DFT results

r²SCAN gives Zr2BiP (R3m, #160) a 11 component of the elastic stiffness tensor in Voigt notation of 180 GPa, a 12 component of the elastic stiffness tensor in Voigt notation of 61.7 GPa, a 13 component of the elastic stiffness tensor in Voigt notation of 84.0 GPa, a 33 component of the elastic stiffness tensor in Voigt notation of 192 GPa, a 44 component of the elastic stiffness tensor in Voigt notation of 92.7 GPa and a 14 component of the elastic stiffness tensor in Voigt notation of -15.1 GPa.

r²SCAN predicts that Mg2Cu3Au4 (C2/m, #12) has a Cu–Cu nearest-neighbor distance of 2.53 Å, a nearest-neighbour Cu–Au distance of 2.66 Å and a nearest-neighbour Mg–Au distance of 2.74 Å.